According to r2SCAN meta-GGA, Na at the Ta position (12-fold site) in Ta3B2 [P4/mbm] (1/18 substitution) has an energy of substitution of 4.07 eV. According to DFT (PBEsol), a neutral missing Ag atom (site 2 of 4) in Sr3MgAg8 [Cm] (36 atoms per supercell, pure elements as reference) has a ΔEf of 0.96 eV.